Simulation summary

With r2SCAN, we obtain for orthorhombic FeS₂ (under uniaxial strain of +1.2% in the [010] direction) a longest Fe–neighbour distance in the first coordination sphere of 2.249 Å and a ⟨ε_⊥⟩ of -0.098 %.
With HSE06, we obtain for La2 O6 Pb1 Sr1 in R3̄ a theoretical lowest direct bandgap of 4.516 eV and a 50th-percentile optical transition energy of 9.598 eV.
Calculations on Au2 In1 Sb1 in P4/mmm with SevenNet-l3i5 (machine-learned potential) yield a formation energy per atom of -0.12 eV atom⁻¹.
Calculations on C5 Fe1 O5 in C2/c ((100) in-plane biaxial strain of -1.2%) with r2SCAN+D3(BJ) yield a theoretical electronic band gap of 3.86 eV.
With HSE06, we obtain for B3 N4 Sc1 in P4̄3m (P4̄3m ordering) an atomic volume of 7.7 A^3/atom.
Calculations on Ag2 Mn1 Rh5 in I4/mmm with PBEsol (remark: not the ground state) yield a total magnetic moment per atom of 0.28 Bohr magnetons per atom.
With HSE06, we obtain for ScFeCr2O6 in R3 (remark: not the ground state) a total magnetic moment per atom of 1.10 Bohr magnetons per atom.
With LDA, we obtain for Co1 Ni3 Sn3 in Cm a total magnetic moment per atom of 0.16 Bohr magnetons per atom.